Simulation summary

C6N6O3 (P2_1), under biaxial strain of +2.25% in the (001) plane, other dimensions fixed | r2SCANh | theoretical lowest direct bandgap 3.773 eV